formula	case	theory	remark	lower limit of log10 of the uptake rate on Ru(0001) over that on SiOCH (150 °C)	lower limit of log10 of the uptake rate on Ru(0001) over that on SiOCH (250 °C)	lower limit of log10 of the uptake rate on Ru(0001) over that on SiOCH (350 °C)	upper limit of log10 of the uptake rate on Ru(0001) over that on SiOCH (150 °C)	upper limit of log10 of the uptake rate on Ru(0001) over that on SiOCH (250 °C)	upper limit of log10 of the uptake rate on Ru(0001) over that on SiOCH (350 °C)
bare Ru(0001) versus methylated amorphous SiO2 (a model of SiOCH), with 2.8 Si-CH3 and 1.4 OH per nm²	initial uptake of tricarbonyl(1,3-cyclohexadiene)ruthenium after the inhibitor aniline (100 Pa; a full layer wherever it stays), precursor at 10 Pa	transition-state theory on rev-vdW-DF2//r²SCAN+rVV10 (no better than guessing on published processes)	this method missed its lab check on sticking probabilities; first steps on ideal surfaces, not a film's selectivity; one patch of a glass that a learned potential made; the limits are for a further step that takes 1 s or no time; the slab may have a lower form; this approach missed its lab check on selectivity; uptake on Ru(0001) is rough; uptake on SiOCH is rough	15.1	13.5	12.4	17.6	15.3	13.7